Simulation summary

* SrCaTi2O6 (P4/mmm), 2 + 2 superlattice: revTPSS computed band-gap energy 1.97 eV
* Ta-Cu-Ni-Pd compound TaCuNiPd (Pmm2, #25), 2 + 2 superlattice: MS-PBEl DOS near EF (about ±0.4 eV) 0.572 states/eV per atom
* zirconium niobium nitride (ZrNb2N) (P4/nmm, #129): DFT-HSE06 cell volume per atom 15.2 Å3/atom
* magnesium aluminum selenide (MgAl2Se4) (I-4, #82): DFT-r2SCAN (remark: doubtful) mh* (harmonic average over directions) 1.327 m₀
* calcium magnesium nitride (Ca3MgN) (Pm-3m, #221): DFT-HSE06 DOS near EF (about ±0.4 eV) 0.508 states/eV per atom, GH 32.07 GPa, Young's modulus (Voigt–Reuss–Hill average) 77.65 GPa, C11 79.59 GPa, C12 27.28 GPa, C44 36.76 GPa
* A15 GeMo3 (Pm-3n, #223): DFT-r2SCAN unit-cell edge length a 4.941 Å, calculated density 9.928 g/cc, average nearest-neighbor distance 2.543 Å, average distance from Mo to its 14 nearest neighbors 2.871 Å; vs expt.: a = 4.93 Å (cubic), density 9.7 g/cm³ (cubic)
* TiIr (P4/mmm): SevenNet-l3i5 (machine-learned potential) heat of formation -0.87 eV per atom
* Y3ZnN (Pm-3m): rSCAN (remark: doubtful: it includes the strain energy of another functional's geometry) heat of formation -0.97 eV per atom
* lithium thallium bromide (LiTlBr4) (C2/m, #12): rev-vdW-DF2 average electron effective mass 0.30 m₀
* Ba-Sr-Ni-Sn compound BaSrNi2Sn2 (P2_1/m, #11), 2 + 2 superlattice: DFT-r2SCAN average distance from Ba to the nearest atom 2.968 Å, average distance from Sr to the nearest atom 2.933 Å
* RhCu3 (I4/mmm): DFT-PBEsol DOS near EF (about ±0.4 eV) 0.831 states/eV per atom
* AsPRb2Zn2 (P-6m2, #187), 1 + 1 superlattice: optB88-vdW cell volume per atom 27.9 Å3/atom